When Mg substituting for Rh at the Σ5 (310)[001] symmetric tilt grain boundary in CsCl-type RhAl (one solute atom per 0.84 nm²) is calculated with PBEsol (remark: not checked against measurements), the Rice-Wang change in work of separation per solute atom, solute at its most stable site on either fracture surface (negative if embrittling) is -2.34 eV.
When titanium at the coincidence-lattice interface of iridium (111) with the (0001) face of β-phase Si3N4 (solute coverage 1 atom per 1.60 nm², 25:3 coincidence cell, 30° rotation, Si3N4 strained 3.2% and 3.2%) is calculated with PBEsol (remark: the same calculation in r2SCAN missed its lab check; an idealized interface, with no sites tried inside the Si3N4; the fracture surfaces are metastable; includes a transfer of charge that parted faces wouldn't have), the Δ(2γ_int) per solute atom in the Rice-Wang model, solute on the Si3N4 fracture surface (negative = embrittling) is 2.31 eV.
When substitutional Zr at the Cu site of the coincident-site heterointerface between Al-terminated θ-phase CuAl2(001) and a two-layer graphene stack (solute coverage of one atom per 1.08 nm², surface unit cells matched 3:20, relative rotation 15°, 3.5% and -0.4% strain on graphene) is calculated with RPBE+D4 (remark: the same calculation in r2SCAN missed its lab check; an idealized interface, with no sites tried inside the graphene; a lower, rearranged form isn't counted; its dispersion energy is unsure; its electronic state is unsure), the Δ(2γ_int) per solute atom in the Rice-Wang model, solute on the CuAl2 fracture surface (negative = embrittling) is 0.00 eV.
We ran RPBE on Ta substituting for Al at the Σ3 (111)[1-10] symmetric tilt grain boundary in CsCl-type IrAl (one solute atom per 0.62 nm²) (remark: not checked against measurements; the fracture surfaces are metastable) and found that its Rice-Wang change in work of separation per solute atom, solute at its most stable site on either fracture surface (negative if embrittling) is 0.36 eV.
We ran PBEsol on Ru at the Rh(111)/N-terminated wurtzite AlN(000-1) coincidence interface (solute coverage 1 atom per 0.75 nm², 4:3 coincidence cell, 30° rotation, AlN strained -0.1% and -0.1%) (remark: the same calculation in r2SCAN missed its lab check; an idealized interface, with no sites tried inside the AlN; includes a transfer of charge that parted faces wouldn't have) and found that its Δ(2γ_int) per solute atom in the Rice-Wang model, solute on the AlN fracture surface (negative = embrittling) is 0.05 eV.
We ran RPBE on C at the Σ5 (210)[001] symmetric tilt grain boundary in fcc Au (one solute atom per 0.76 nm²) (remark: only its sign in r2SCAN was checked against measurements) and found that its Δ(2γ_int) per solute atom in the Rice-Wang model, solute in the as-cleaved position (negative = embrittling) is -0.30 eV.
When interfacial Pd at coincident Cu(111)/3C-SiC(-1-1-1) (C-terminated) (solute coverage 1 atom per 0.72 nm², 13:9 coincidence cell, 13.9° rotation, SiC strained -1.4% and -1.4%) is calculated with RPBE (remark: the same calculation in r2SCAN missed its lab check; an idealized interface, with no sites tried inside the SiC; includes a transfer of charge that parted faces wouldn't have), the Δ(2γ_int) per solute atom in the Rice-Wang model, solute on the SiC fracture surface (negative = embrittling) is 0.64 eV.
We ran r²SCAN on Sn substituting for W at the (112)[1-10] symmetric tilt grain boundary in C11b WSi2 (one solute atom per 0.82 nm²) (remark: not checked against measurements) and found that its Rice-Wang change in work of separation per solute atom, solute at its most stable site on either fracture surface (negative if embrittling) is -3.29 eV, its W_sep(segregated) − W_sep(clean), solute at the lowest-energy site on either fracture surface is -0.64 J/m^2 and its free-surface segregation energy ΔE_seg^FS in WSi2, relative to the solute on a substitutional bulk site, for the most stable site on either fracture surface (negative = segregation favored) is -5.85 eV.
We ran RPBE on Ag at the (11-24)[1-100] symmetric tilt grain boundary in hcp Ru (one solute atom per 0.65 nm²) (remark: only its sign in r2SCAN was checked against measurements) and found that its Rice-Wang change in work of separation per solute atom, solute at its most stable site on either fracture surface (negative if embrittling) is -1.50 eV.
We ran PBEsol on Cu replacing Al at the coincidence interface between RuAl(110) and Ti(0001) (areal solute density 1/1.26 nm⁻², commensurate 10:18 surface cells, θ = 5.3°, ε(Ti) = -2.2%, -4.2%) (remark: the same calculation in r2SCAN missed its lab check; an idealized interface, with no sites tried inside the Ti; a lower structure may exist; a lower, rearranged form isn't counted; the conductor would break within itself first) and found that its Δ(2γ_int) per solute atom in the Rice-Wang model, solute on the RuAl fracture surface (negative = embrittling) is 0.42 eV.
When Si at the coincidence interface of Cu(111) with Al-terminated wurtzite AlN(0001) (one solute atom per 0.72 nm², matched at 13:9 surface cells, rotated by 13.9°, AlN strained by -2.2% and -2.2%) is calculated with PBEsol (remark: the same calculation in r2SCAN missed its lab check; an idealized interface, with no sites tried inside the AlN; the conductor would break within itself first; includes a transfer of charge that parted faces wouldn't have), the Δ(2γ_int) per solute atom in the Rice-Wang model, solute on the AlN fracture surface (negative = embrittling) is 0.23 eV.
We ran RPBE on an Si-site B substitution at the coincidence interface joining tetragonal MoSi2(110) to N-terminated wurtzite AlN(000-1) (solute coverage 1 atom per 0.71 nm², 4:9 coincidence cell, 0.1° rotation, AlN strained -2.8% and -3.1%) (remark: the same calculation in r2SCAN missed its lab check; an idealized interface, with no sites tried inside the AlN; the fracture surfaces are metastable; the conductor would break within itself first) and found that its Δ(2γ_int) per solute atom in the Rice-Wang model, solute on the MoSi2 fracture surface (negative = embrittling) is -0.69 eV.
When Ag at the Ru(0001)/TiN(111) coincidence interface with N-terminated TiN (solute coverage 1 atom per 1.01 nm², 16:13 coincidence cell, 13.9° rotation, TiN strained 0.3% and 0.3%) is calculated with RPBE (remark: the same calculation in r2SCAN missed its lab check; an idealized interface, with no sites tried inside the TiN), the change in Griffith work of interfacial separation per solute atom (Rice-Wang, negative if embrittling), solute on the ruthenium fracture surface is -1.29 eV.
When Cu substituting for Ni at the coincidence interface of NiAl(110) with N-terminated wurtzite AlN(000-1) (one solute atom per 0.93 nm², matched at 8:11 surface cells, rotated by 12.4°, AlN strained by 3.7% and -2.7%) is calculated with r²SCAN (remark: this method missed its lab check; an idealized interface, with no sites tried inside the AlN; the conductor would break within itself first; includes a transfer of charge that parted faces wouldn't have), the Δ(2γ_int) per solute atom in the Rice-Wang model, solute on the AlN fracture surface (negative = embrittling) is 0.13 eV and the segregation-induced change in W_sep per unit area (solute staying on the AlN fracture surface) is 0.02 J/m^2.
When an F interstitial at the Σ7(321)[-111] symmetric tilt boundary in CsCl-structured NiAl (Γ = 1/0.92 atoms/nm²) is calculated with RPBE (remark: not checked against measurements), the Δ(2γ_int) per solute atom in the Rice-Wang model, solute in the as-cleaved position (negative = embrittling) is -0.64 eV.
When In at the Σ7 (321)[-111] symmetric tilt grain boundary in fcc Cu (one solute atom per 0.96 nm²) is calculated with PBEsol (remark: only its sign in r2SCAN was checked against measurements), the Δ(2γ_int) per solute atom in the Rice-Wang model, solute in the as-cleaved position (negative = embrittling) is -0.39 eV.
When Mg in bcc W at the Σ = 3 symmetric tilt boundary, GB plane (112), rotation axis [1-10] (Γ = 1/0.74 atoms/nm²) is calculated with RPBE (remark: only its sign in r2SCAN was checked against measurements), the Rice-Wang change in work of separation per solute atom, solute at its most stable site on either fracture surface (negative if embrittling) is -1.93 eV.
When Ta replacing Co at the coincident-site interface formed by Si-terminated CoSi2(111) and N-terminated WC-type TaN(0001) (solute coverage 1 atom per 0.86 nm², 7:12 coincidence cell, 10.9° rotation, TaN strained -2.2% and -2.2%) is calculated with PBEsol (remark: the same calculation in r2SCAN missed its lab check; an idealized interface, with no sites tried inside the TaN; may depend strongly on the coverage; a lower structure may exist; the clean interface may be only metastable; the conductor would break within itself first; the fracture surfaces are metastable), the Δ(2γ_int) per solute atom in the Rice-Wang model, solute on the CoSi2 fracture surface (negative = embrittling) is 2.46 eV.
We ran PBEsol on Ga segregated at the Σ3 (112)[1-10] symmetric tilt grain boundary in fcc Al (Γ = 1/0.78 atoms/nm²) (remark: only its sign in r2SCAN was checked against measurements) and found that its Rice-Wang change in work of separation per solute atom, solute at its most stable site on either fracture surface (negative if embrittling) is -0.26 eV.
We ran RPBE on substitutional W on a Si site at the C54 TiSi2(001)/bcc Ta(110) coincidence interface (1.18 nm² of interface per impurity atom, 6:15 surface cell coincidence, in-plane misorientation 10.7°, Ta slab strained by 1.6% and 0.2%, a axis shortest and c axis longest) (remark: the same calculation in r2SCAN missed its lab check; an idealized interface, with no sites tried inside the Ta; the conductor would break within itself first) and found that its Δ(2γ_int) per solute atom in the Rice-Wang model, solute on the TiSi2 fracture surface (negative = embrittling) is 0.28 eV.
When Ag at the Σ7 (321)[-111] symmetric tilt grain boundary in fcc Rh (one solute atom per 0.81 nm²) is calculated with PBEsol (remark: only its sign in r2SCAN was checked against measurements), the Δ(2γ_int) per solute atom in the Rice-Wang model, solute in the as-cleaved position (negative = embrittling) is -0.74 eV.
We ran rev-vdW-DF2 on tetragonal MoSi2(110)/graphene-bilayer coincidence interface with As replacing Si (solute coverage of one atom per 0.71 nm², surface unit cells matched 4:13, relative rotation 13.9°, 2.1% and 1.8% strain on graphene) (remark: the same calculation in r2SCAN missed its lab check; an idealized interface, with no sites tried inside the graphene) and found that its Δ(2γ_int) per solute atom in the Rice-Wang model, solute on the MoSi2 fracture surface (negative = embrittling) is -0.01 eV.
We ran r²SCAN on Al-site W at the commensurate RuAl(110)/3C-SiC(111) heterointerface, Si-terminated on the SiC side (solute coverage 1 atom per 1.64 nm², 13:20 coincidence cell, 16.1° rotation, SiC strained 0.8% and -1.3%) (remark: this method missed its lab check; an idealized interface, with no sites tried inside the SiC; the host has moments that may be an artifact) and found that its Δ(2γ_int) per solute atom in the Rice-Wang model, solute on the RuAl fracture surface (negative = embrittling) is -0.22 eV and its segregation-induced change in W_sep per unit area (solute staying on the RuAl fracture surface) is -0.02 J/m^2.
We ran RPBE on interfacial Sn at coincident Mo(110)/3C-SiC(111) (Si-terminated) (solute coverage 1 atom per 0.84 nm², 6:5 coincidence cell, 19.5° rotation, SiC strained 2.3% and 0.2%) (remark: the same calculation in r2SCAN missed its lab check; an idealized interface, with no sites tried inside the SiC; includes a transfer of charge that parted faces wouldn't have) and found that its Δ(2γ_int) per solute atom in the Rice-Wang model, solute on the SiC fracture surface (negative = embrittling) is -2.23 eV.
We ran r²SCAN on Bi at the coincidence interface of Mo(110) with bcc Ta(110) (one solute atom per 0.63 nm², matched at 9:8 surface cells, rotated by 19.5°, Ta strained by 1.1% and 1.1%) (remark: this method missed its lab check; an idealized interface, with no sites tried inside the Ta; an atom of the conductor has entered the other material) and found that its change in Griffith work of interfacial separation per solute atom (Rice-Wang, negative if embrittling), solute on the molybdenum fracture surface is -4.92 eV and its W_sep(segregated) − W_sep(clean), solute on the Mo free surface is -1.25 J/m^2.
We ran PBEsol on Re at the coincidence interface of Mo(110) with β-Si3N4(0001) (one solute atom per 1.05 nm², matched at 15:2 surface cells, rotated by 19.5°, Si3N4 strained by 3.6% and 1.5%) (remark: the same calculation in r2SCAN missed its lab check; an idealized interface, with no sites tried inside the Si3N4; the fracture surfaces are metastable; the parted face has a broken bond, near which the guest sits; includes a transfer of charge that parted faces wouldn't have) and found that its Δ(2γ_int) per solute atom in the Rice-Wang model, solute on the Si3N4 fracture surface (negative = embrittling) is 0.89 eV.
When interfacial Mg at coincident Mo(110)/Ti(0001) (areal solute density 1/1.05 nm⁻², commensurate 15:14 surface cells, θ = 0.4°, ε(Ti) = 1.4%, -0.6%) is calculated with r²SCAN (remark: this method missed its lab check; an idealized interface, with no sites tried inside the Ti; the partner has distorted; a lower, rearranged form isn't counted; the host has moments that may be an artifact), the change in Griffith work of interfacial separation per solute atom (Rice-Wang, negative if embrittling), solute on the molybdenum fracture surface is -1.29 eV and the W_sep(segregated) − W_sep(clean), solute on the Mo free surface is -0.20 J/m^2.
When Sn segregated at the Σ3 (111)[1-10] symmetric tilt grain boundary in fcc Ir (Γ = 1/0.77 atoms/nm²) is calculated with RPBE (remark: only its sign in r2SCAN was checked against measurements), the Rice-Wang change in work of separation per solute atom, solute at its most stable site on either fracture surface (negative if embrittling) is -2.02 eV.
When Ta at the coincidence interface of Rh(111) with Ti-terminated TiN(111) (one solute atom per 1.00 nm², matched at 16:13 surface cells, rotated by 13.9°, TiN strained by -0.4% and -0.4%) is calculated with r²SCAN (remark: this method missed its lab check; an idealized interface, with no sites tried inside the TiN; the conductor would break within itself first), the change in Griffith work of interfacial separation per solute atom (Rice-Wang, negative if embrittling), solute on the rhodium fracture surface is -0.53 eV and the W_sep(segregated) − W_sep(clean), solute on the Rh free surface is -0.08 J/m^2.
When F interstitial at the coincidence-site interface between θ-CuAl2(001) (Al-terminated) and WC-type TaN(0001) (Ta-terminated) (solute coverage 1 atom per 1.08 nm², 3:15 coincidence cell, 15° rotation, TaN strained 0.1% and -3.7%) is calculated with PBEsol (remark: the same calculation in r2SCAN missed its lab check; an idealized interface, with no sites tried inside the TaN; the conductor would break within itself first; the fracture surfaces are metastable), the Δ(2γ_int) per solute atom in the Rice-Wang model, solute on the TaN fracture surface (negative = embrittling) is -1.25 eV.
When silicon at the coincidence-lattice interface of rhodium (111) with the (0001) face of β-phase Si3N4 (solute coverage 1 atom per 1.56 nm², 25:3 coincidence cell, 30° rotation, Si3N4 strained 2% and 2%) is calculated with RPBE (remark: the same calculation in r2SCAN missed its lab check; an idealized interface, with no sites tried inside the Si3N4; the fracture surfaces are metastable; includes a transfer of charge that parted faces wouldn't have), the Δ(2γ_int) per solute atom in the Rice-Wang model, solute on the Si3N4 fracture surface (negative = embrittling) is 1.96 eV.
We ran PBEsol on an B interstitial at the Σ5 (310)/[001] symmetric tilt GB in NiSi2 (fluorite structure) (Γ = 1/0.92 atoms/nm²) (remark: not checked against measurements; on the faces it's nearly two separate defects; the fracture surfaces are metastable; the cut leaves faces that lie above the crystal's plain ones) and found that its Δ(2γ_int) per solute atom in the Rice-Wang model, solute in the as-cleaved position (negative = embrittling) is 0.06 eV.